According to BEEF-vdW, a neutral Sc-on-Zn antisite in Sc3Zn2Ga (P4/mmm) (24-atom cell, from the pure elements) (remark: doubtful: it includes the strain energy of another functional's geometry) has a defect formation enthalpy ΔHf of 1.77 eV. At the r2SCAN+rVV10 level, the neutral lead vacancy (VPb) in PbN2S2 (P2_12_12_1, #19) (pure-element reservoirs, 40-atom supercell) shows a defect formation enthalpy ΔHf of 3.22 eV. At the PBEsol level, a neutral Se vacancy (site 2 of 3) in Pb7Se6Te (P-1) (28-atom cell, from the pure elements) shows a defect formation enthalpy ΔHf of 2.19 eV. According to r2SCAN+D3(BJ), the neutral thorium vacancy (VTh) in ThNAt (P4/nmm, #129) (pure-element reservoirs, 24-atom supercell) has a defect formation enthalpy ΔHf of 13.29 eV. According to PET-OMat-S (machine-learned potential), the neutral magnesium vacancy (VMg) (next to 10 Mg and 2 Ni) in intermetallic Mg14NiSn (P-6m2, #187) (pure-element reservoirs, 32-atom supercell) has a defect formation enthalpy ΔHf of 0.49 eV. According to PET-OMAD-S (machine-learned potential), a neutral V-on-Ti antisite in TiV3 (Fm-3m) (32-atom cell, V-rich) has a defect formation enthalpy ΔHf of -0.03 eV. At the r2SCAN+SOC level, a neutral gold-on-ruthenium antisite defect (AuRu) in intermetallic Sc3Ru2Au (P4/mmm, #123) (pure-element reservoirs, 24-atom supercell) shows a defect formation enthalpy ΔHf of -0.33 eV. At the r2SCAN level, the neutral tellurium vacancy (Vac_Te) (site 2 of 4) in Mo2VReTe8 (molybdenum vanadium rhenium telluride) (Imm2, #44) (pure-element reservoirs, 24-atom supercell) (remark: doubtful: it includes the strain energy of another functional's geometry) shows a defect formation enthalpy ΔHf of 1.67 eV.